Calculated properties

r2SCAN on HSE06 geometries run on m-zirconium(IV) oxide, Cl_O-C_O, charge 0, spin 1/2, on the O site with 4 Zr at a mean 2.21 Å and the O site with 3 Zr at a mean 2.09 Å, about C1 symmetry, nucleus: Zr with 6 O at 2.07 to 2.36 Å and 1 C at 2.21 Å, 2.21 Å from the atom with the most spin (remark: this charge is never the stable one) finished: quadrupole coupling eQVzz/h of ⁹¹Zr = -26.7 MHz, net spin on the atom (in its Voronoi cell) = 0.093 electrons
PBEsol on HSE06 geometries run on ordered Hf0.5Zr0.5O2 in Pc, no. 7, Ta_Hf-Mg_Hf, polar orthorhombic phase, Hf and Zr in alternate (001) planes, charge 0, spin 1/2, about C1 symmetry, nucleus: Zr with 7 O at 2.02 to 2.28 Å, 2.28 Å from the atom with the most spin finished: quadrupole coupling eQVzz/h of ⁹¹Zr = -30.4 MHz, net spin on the atom (in its Voronoi cell) = -0.009 electrons
DD-PBE0 on HSE06 geometries run on tetragonal ZrSiO4 (zirconium(IV) silicate) in I41/amd, no. 141, N_O-La_Zr, charge 0, spin 1, about Cs symmetry, nucleus: Zr with 7 O at 2.05 to 2.30 Å and 1 N at 2.29 Å, 2.29 Å from the atom with the most spin (remark: the ground state is unsure) finished: quadrupole coupling eQVzz/h of ⁹¹Zr = -21.1 MHz, net spin on the atom (in its Voronoi cell) = -0.019 electrons
hybrid DFT (HSE06) run on alpha-aluminum(III) oxide in R-3c, no. 167, Zr_Al-F_O, charge +1, spin 1/2, about C1 symmetry, nucleus: Zr with 5 O at 1.99 to 2.16 Å and 1 F at 2.12 Å, part of the defect and with the most spin (remark: not checked against measurements) finished: quadrupole coupling eQVzz/h of ⁹¹Zr = -42.6 MHz, field-gradient asymmetry η = 0.27
r2SCAN on HSE06 geometries run on ferroelectric orthorhombic hafnium(IV) oxide, O_i-Zr_Hf, charge -1, spin 1/2, about C1 symmetry, nucleus: Zr with 8 O at 2.05 to 2.32 Å, part of the defect, 4.3 Å from the atom with the most spin (remark: this charge is never the stable one; the electron may be partly the host's own) finished: quadrupole coupling eQVzz/h of ⁹¹Zr = -19.6 MHz, net spin on the atom (in its Voronoi cell) = 0.022 electrons